First-principles data

PBEsol on r2SCAN geometries gives amorphous W<sub>2</sub>N with one W atom replaced by Mo (averaged over the different sites) (remark: not checked against measurements; a learned potential made the glass; sites were chosen for an easy hop of the host's atom) a binding energy to a neighbouring W vacancy (positive if they attract) of 0.02 eV, a barrier to hop into a neighbouring W vacancy of 1.41 eV and an activation energy of the vacancy hop relative to W's own (barrier difference less binding) of -0.20 eV.
r2SCAN-D4//ωB97X-D3(BJ) gives ion-pair production in the gas phase (e + SiH<sub>3</sub>Br → SiH<sub>2</sub>Br⁺ + H⁻ + e) (remark: not checked against measurements) a thermochemical threshold energy at 0 K of 10.92 eV.
r2SCAN+rVV10 predicts that anatase TiO2 ((101) film at +0.5% biaxial strain, space group C2/m, the ideal anatase cell's axes) (remark: this method missed its lab check; r2SCAN+rVV10 missed a lab check of how strain shifts anatase's soft mode) has a soft-mode frequency along a of 246 cm-1, a soft-mode frequency along b of 227 cm-1, a soft-mode frequency along c of 337 cm-1, a soft-mode share of the ionic permittivity along a of 0.81, a soft-mode share of the ionic permittivity along b of 0.85 and a soft-mode share of the ionic permittivity along c of 1.
PBE0-D3(BJ) predicts that the gas-phase reaction CH2CHCHCCCH2 → CH2CHCCCCH + H2 has a magnitude of the transition state's imaginary frequency of 1213 cm-1, a shortest C-H distance in the transition state (breaking bond) of 1.563 Å, a longest C-H distance in the transition state (breaking bond) of 1.575 Å and a H-H distance in the transition state (forming bond) of 0.954 Å.
scalar-relativistic r2SCAN gives a pair of neutral Kr and Ba atoms in vacuum (best candidate found for the electronic ground state) a highest occupied orbital energy (1.4 Å apart) of -2.61 eV, a highest occupied orbital energy (1.5 Å apart) of -2.76 eV, a highest occupied orbital energy (1.6 Å apart) of -2.33 eV, a highest occupied orbital energy (1.8 Å apart) of -2.90 eV, a highest occupied orbital energy (2 Å apart) of -2.84 eV and a highest occupied orbital energy (2.2 Å apart) of -2.83 eV.
DFT-PBEsol gives Mn on the Ru site at the Σ3 (112)[1-10] symmetric tilt grain boundary of CsCl-type RuAl (areal solute density 1.15 atoms/nm²) (remark: not checked against measurements) a segregation energy from the same sort of site in bulk RuAl (negative if bound) (most stable site) of -0.30 eV.
DFT (LDA) gives zinc-blende-type Al<sub>0.67</sub>Sc<sub>0.33</sub>N alloyed with B at a cation fraction of 16.7% (fully relaxed Al<sub>24</sub>Sc<sub>16</sub>B<sub>8</sub>N<sub>48</sub> supercell, one special quasi-random structure) (remark: the same calculation in HSE06 missed its lab check) a theoretical band gap (counting any defect levels) of 1.64 eV.
HSE06-D3(BJ) predicts that the band of the scissor of NH2 bonded to Si (7 modes per cell) at the reacting site before the step N-H* + HfCl4 → N-HfCl3* + HCl on α-cristobalite SiO2(101) with 4.9 NH2 per nm² (1.6 nm² cell) (remark: not checked against measurements; one of several forms of this termination) has an infrared intensity (per cell, field normal to the surface) of 180 km/mol.
DFT-r2SCAN gives an O atom (bonded to 1 Ga and 2 Zn; 2.92 Å from the defect) at an O vacancy (charge 0; the missing O was bonded to 2 Ga and 1 Zn; nearest metals Ga at 1.5 Å, Ga at 1.6 Å, Zn at 2.0 Å, Zn at 2.7 Å and Zn at 3.6 Å) in amorphous gallium zinc oxide with an atomic Ga:Zn ratio of 1:2 (remark: not checked against measurements; a learned potential made the glass; with the core hole its sign may differ) an initial-state O 1s binding-energy shift (relative to its element's mean in the defect-free film) of -0.28 eV and an initial-state O 1s binding-energy shift (relative to the same atom without the defect) of -0.16 eV.
r2SCAN with HSE06 band edges + a polaron self-interaction correction gives an In atom occupying a Ge lattice site in rutile germanium dioxide (P4<sub>2</sub>/mnm) (dopant-favourable growth limit, (Δμ_In, Δμ_Ge) = (-3.03, -3.25) eV with respect to the elements) (remark: not checked against measurements) a formation energy with Fermi level at valence band top (charge 0) of 2.96 eV.
r2SCAN on r2SCAN+rVV10 geometries predicts that intact adsorbed HCl on bare Rh(111) (coverage 1.01 per nm²) (remark: at best metastable, as a reacted form is lower) has a work function with the adsorbate of 4.70 eV.
rev-vdW-DF2 gives the reaction RuO(OH)* → RuO2* + H* on Ru(10-15) (remark: this method puts whole depositions too far uphill) a reaction energy (each species adsorbed separately) of -0.27 eV.